amorphous InGaZnO₄ with a low mass density of 5.53 g cm⁻³, O atom (bonded to 1 In, 1 Ga and 1 Zn at 1.84 to 2.09 Å), defect-free, melt-quenched sample 7 by r²SCAN (remark: such values missed their lab check; a learned potential made the glass) → ¹⁷O NMR quadrupolar coupling parameter C_Q 3.87 MHz, EFG asymmetry parameter η 0.08